* SrCaAlGa (No. 216): DFT (LDA) lowest zone-center optical phonon frequency (negative if imaginary) 92.99 cm^-1
* PbBrI (No. 166), at p = 1 GPa: TASK calculated bandgap 3.48 eV
* MgY₄Se₇ (No. 8), under uniaxial strain of +3% in the [010] direction: DFT-PBEsol lowest zone-center optical phonon frequency (negative if imaginary) 43.82 cm^-1
* Cd₂SiGeP₄ (No. 82): OFR2 formation enthalpy -0.19 eV/atom
* Mg₂Cd₃S₃Te₂ (No. 160), under uniaxial strain of +1.6% in the [112̄0] direction, other dimensions fixed: DFT-PBEsol lowest zone-center optical phonon frequency (negative if imaginary) 24.30 cm^-1
* K₃AuS₂ (No. 167): DFT (r2SCAN) D_calc 3.315 g/cm3, mean nearest-neighbour distance 2.769 Å, lattice parameter a 8.622 Å, c 17.66 Å, average S nearest-neighbor distance 2.317 Å
* Au₂TiAl (No. 225): DFT-PBEsol D_calc 12.01 g/cm3, mean nearest-neighbour distance 2.761 Å, lattice parameter a 6.377 Å, average distance from the Au site to its 8 nearest neighbors 2.761 Å
* In₃GaSe₃S (No. 160): r²SCAN+D3(BJ) orientationally averaged effective hole mass (harmonic average) 0.270 m_e